nickel chloride, atomically thin sheet
functional: SCAN
largest local magnetic moment (spin contribution): 1.574 μB

CoCl2, sheet
functional: RPBE
largest local magnetic moment (spin contribution): 2.551 μB